DFT results

When a titanium atom occupying a hafnium lattice site paired with interstitial oxygen in monoclinic HfO2 (space group P2_1/c, monoclinic) (lowest-energy structure taken separately for each charge) is calculated with r2SCAN meta-GGA (remark: not checked against measurements), the relaxation volume (charge -2, Fermi level at the valence band top) is -2.3 Å³, the relaxation volume (charge -2, Fermi level at the conduction band bottom) is -4.0 Å³, the slope of the formation energy with tensile biaxial strain in the (001) plane (charge -2, Fermi level at the valence band top) is 97 meV/% and the slope of the formation energy with tensile strain under uniaxial stress along [100] (charge -2, Fermi level at the valence band top) is 20 meV/%.

We ran r2SCAN meta-GGA on aluminum in an interstitial position in wurtzite GaN (space group P6_3mc, hexagonal) (in the lowest-energy configuration along its migration path) (remark: a rival form or path lies close; not checked against measurements) and found that its relaxation volume (charge +1, Fermi level at the valence band top) is 17.9 Å³ and its relaxation volume (charge +1, Fermi level at the conduction band bottom) is 23.7 Å³.